Computed values

Formula  Symmetry  Theory  Remark  Formation energy [eV/atom]
SrCu3O4  Cmmm  WC  doubtful  -1.17
trigonal Ag₂Zn₃  P3̄m1, trigonal  HSE06  -  0.04
monoclinic AgBi₃O₆  P2/m, monoclinic  PBEsol  -  -0.96
trigonal TaPt₂SSe₅  P3m1, trigonal  TM  doubtful: it includes the strain energy of another functional's geometry  -0.50
monoclinic AgCd₂GaSeS₃  Cm, monoclinic  PBEsol  -  -0.56
cubic TaRhRuCu  F4̄3m, cubic  r2SCAN  -  -0.31
orthorhombic La₂Cu₂Zn  Immm, orthorhombic  r2SCAN+rVV10  -  -0.21
TaRh2Zn  I4/mmm  PET-OMat-S (machine-learned potential)  -  -0.58
cubic Ni₄In₇Sn  P4̄3m, cubic  HSE06  -  -0.21
tetragonal BaCaAsF  P4/nmm, tetragonal  r2SCAN+SOC  -  -2.39
monoclinic Cs₄AuCuAs₂  C2/m, monoclinic  PBEsol  -  -0.40
ZrInSe  P4/nmm  PET-OMat-S (machine-learned potential)  -  -0.74